formula & space group & case & functional & remark & result \\
\hline
ZrCa2O4 & Pbam & (010)-oriented surface, 9.8 Å thick film & HSE06 hybrid DFT & - & calculated Eg 4.7 eV \\
Co2Mo & - & slab cut parallel to the (001) plane, ~8 Å thick ({0001} of the parent hexagonal lattice), outermost Co replaced by Al & HISS & - & magnetization M 0.6 μ_B/atom \\
TaBiBa2O6 & C2/m & Cr substitutional on Bi, 1/4 substitution & r²SCAN+rVV10 & - & M_tot per cell 3 μ_B; largest local spin magnetic moment μ_spin 2.570 μ_B \\
Be2BO3F & R-3c & N substitutional on O, 1/18 substitution & r²SCAN+D3(BJ) & - & M_tot per cell 1 μ_B; largest local spin magnetic moment μ_spin 0.493 μ_B \\
YZr2N3 & P-3m1 & (11-20) surface, 9.8 Å film & DFT-LDA & doubtful: it includes the strain energy of another functional's geometry & surface energy per unit area 3.0 J/m² \\
Ni8SnAs2 & P-1 & (001) surface, 6.0 Å film & HSE06 hybrid DFT & - & calculated Eg 0.0 eV \\
CaZnAs & C2/m & (010) surface, 4.2 Å film & PET-OMAD-S (machine-learned potential) & - & surface energy per unit area 0.7 J/m² \\
A15 Nb3Al & Pm-3n & Cr substituting for Nb, 1 in 24 & HSE06 hybrid DFT & - & near-Fermi-level density of states (DOS, window half-width ≈ 0.4 eV) 0.769 states/eV per atom; spin polarization ratio near the Fermi energy -2.44 %; M_tot per cell 5.106 μ_B; largest local spin magnetic moment μ_spin 3.701 μ_B \\
Ge2Si3C3 & Pm & - & r2SCAN meta-GGA & - & near-Fermi-level density of states (DOS, window half-width ≈ 0.4 eV) 0.168 states/eV per atom \\
Nb14ZnSn & P4/mmm & neutral Nb vacancy (site 1 of 5), 32-atom cell & r2SCAN meta-GGA & - & near-Fermi-level density of states (DOS, window half-width ≈ 0.4 eV) 0.986 states/eV per atom \\
LuScHfO5 & Cmc21 & Zr substituting for Hf, 1 in 4 & HSE06 hybrid DFT & - & calculated widest band gap in the vicinity of the Fermi level 6.363 eV; calculated occupied-unoccupied gap 6.363 eV \\
MoNbS3Se & P1 & Sb substitutional on Se, 1/6 substitution & r²SCAN+D3(BJ) & - & near-Fermi-level density of states (DOS, window half-width ≈ 0.4 eV) 0.411 states/eV per atom \\